Formula; Space group; System; Functional; Result
Pd4Ni2Si3; Amm2; (010) surface, 21.2 Å film; PBEsol; mean density of states in a window of roughly ±0.2 eV centred on E_F 0.260 states/eV per atom
hcp Ru; P63/mmc; (0001) slab, slab thickness = 4.3 Å; PBE; surface energy γ 2.54 J m-2
CdPt2Sr2; Immm; (100) slab, slab thickness = 4.5 Å; PBEsol; "nearest-neighbor distance averaged over all atoms 2.793 angstrom; separation of the film's two opposite outermost atomic planes 3.516 angstrom; shortest interatomic distance 2.628 angstrom"
B2 FeCo; -; (110) slab, slab thickness = 4.0 Å; PBEsol; net magnetic moment μ 2.25 Bohr magnetons per atom